Simulation summary

At the LDA level, Hg₄Zn₄Se₅S₃ (space group P1, triclinic) shows an energy of mixing from HgZnS2 and HgZnSe2 in the Pna21 structure of 1.315 meV/atom.
According to rVV10, PtTeO₃ (space group P2₁/m, monoclinic) has a mean electron mass of 0.95 electron masses.